Computed values

H loss from CH$_2$NH* to give CHNH* and H* on the Si-terminated (210) facet of HfSi (axis convention b < c < a) was studied in harmonic transition-state theory on rev-vdW-DF2 (remark: this method missed its lab check on barriers), where its log10 of the forward rate constant in s⁻¹ at 200 °C equals 7.4, its log10 of the forward rate constant in s⁻¹ at 300 °C equals 8.4, its log10 of the forward rate constant in s⁻¹ at 400 °C equals 9.1, its common logarithm of the rate constant of the back reaction in s⁻¹ per site, at 300 °C and unit coverages equals 9.0 and its log10 of the probability of reaction per surface impingement from the gas at 300 °C equals 0.0.
the loss of one F atom from adsorbed SiHF to the Ir(211) surface, leaving SiH* and F* was studied in harmonic transition-state theory on rev-vdW-DF2 (remark: this method missed its lab check on barriers), where its log10 of the forward rate constant in s⁻¹ at 200 °C equals 1.9, its log10 of the forward rate constant in s⁻¹ at 300 °C equals 3.8, its log10 of the forward rate constant in s⁻¹ at 400 °C equals 5.1 and its common logarithm of the rate constant of the back reaction in s⁻¹ per site, at 300 °C and unit coverages equals 3.6.
the loss of one H atom from adsorbed SiHCl$_3$ to the Co(0001) surface, leaving SiCl$_3$* and H* was studied in harmonic transition-state theory on RPBE//rev-vdW-DF2 (remark: the path may rise further; it probably has a faster way to split; only an estimate, as no saddle converged; further bonds break past the saddle; the reactant is unbound in this method, so this means little), where its log10 of the forward rate constant in s⁻¹ at 200 °C equals 1.5, its log10 of the forward rate constant in s⁻¹ at 300 °C equals 3.3 and its log10 of the forward rate constant in s⁻¹ at 400 °C equals 4.5.
Within harmonic transition-state theory on r2SCAN+rVV10//rev-vdW-DF2, the reaction Ni(CH3CH(CH2)NC(CH3)NCH(CH3)CH3)(iPr-amd)* → Ni(iPr-amd)* + CH3CH(CH2)NC(CH3)NCH(CH3)CH3* on Al/Ni-terminated NiAl(110) (iPr-amd: N,N'-diisopropylacetamidinate) (remark: the same calculation in rev-vdW-DF2 missed its lab check on barriers) is found to have a log10 of the forward rate constant in s⁻¹ at 200 °C of 10.1, a log10 of the forward rate constant in s⁻¹ at 300 °C of 10.6, a log10 of the forward rate constant in s⁻¹ at 400 °C of 11.0 and a common logarithm of the rate constant of the back reaction in s⁻¹ per site, at 300 °C and unit coverages of 7.9.
the splitting of adsorbed Al(N(CH$_3$)$_2$)Cl$_2$ into surface-bound Al(N(CH$_3$)$_2$)Cl and one chlorine adatom on the Al/Co-terminated (110) face of CoAl was studied in harmonic transition-state theory on rev-vdW-DF2 (remark: this method missed its lab check on barriers), where its log10 of the forward rate constant in s⁻¹ at 200 °C equals 12.2, its log10 of the forward rate constant in s⁻¹ at 300 °C equals 12.3, its log10 of the forward rate constant in s⁻¹ at 400 °C equals 12.3, its common logarithm of the rate constant of the back reaction in s⁻¹ per site, at 300 °C and unit coverages equals 9.6 and its log10 of the probability of reaction per surface impingement from the gas at 300 °C equals 0.0.
Within harmonic transition-state theory on r2SCAN+rVV10//rev-vdW-DF2, splitting of an adsorbed SiC species into atomic C and atomic Si, both adsorbed on Mo(110) (remark: the same calculation in rev-vdW-DF2 missed its lab check on barriers) is found to have a log10 of the forward rate constant in s⁻¹ at 200 °C of 9.8, a log10 of the forward rate constant in s⁻¹ at 300 °C of 10.4, a log10 of the forward rate constant in s⁻¹ at 400 °C of 10.8 and a common logarithm of the rate constant of the back reaction in s⁻¹ per site, at 300 °C and unit coverages of 6.8.
*C$_2$H$_5$ → *CH$_3$CH + *H on Al$_3$Ta(110) (Al-terminated) was studied in harmonic transition-state theory on r2SCAN+rVV10//rev-vdW-DF2 (remark: the same calculation in rev-vdW-DF2 missed its lab check on barriers), where its log10 of the forward rate constant in s⁻¹ at 200 °C equals -2.6, its log10 of the forward rate constant in s⁻¹ at 300 °C equals -0.1, its log10 of the forward rate constant in s⁻¹ at 400 °C equals 1.8 and its common logarithm of the rate constant of the back reaction in s⁻¹ per site, at 300 °C and unit coverages equals 5.3.
Within harmonic transition-state theory on RPBE//rev-vdW-DF2, the reaction Cu(iPr-amd)* → Cu* + iPr-amd* on Al-terminated θ-CuAl2(001) precovered with 15.9 Al per nm² (1.83 nm² cell, iPr-amd: N,N'-diisopropylacetamidinate) (remark: the barrier may be too high, as the path starts above the reactants' lowest state; the saddle has no imaginary mode on a rigid slab; may be too fast, as any rise to the separated fragments isn't counted) is found to have a log10 of the forward rate constant in s⁻¹ at 200 °C of 10.3, a log10 of the forward rate constant in s⁻¹ at 300 °C of 10.9, a log10 of the forward rate constant in s⁻¹ at 400 °C of 11.2 and a log10 of the probability of reaction per surface impingement from the gas at 300 °C of 0.0.